First-principles data

clean m-HfO2(-111), surface O atom (bonded to 2 Hf, and to Si of the adsorbate; 0.1 Å above the adsorbate-free surface's top heavy atom) beside reacted SiBr4 (split into Br3Si (on Hf and O) and Br (on Hf)), adsorption density 0.76 nm⁻²; r2SCAN+rVV10 (remark: other products may be lower); shortest bond length O-Hf 2.21 Å; longest bond length O-Hf 2.26 Å; bond length O-Si (to the adsorbate) 1.59 Å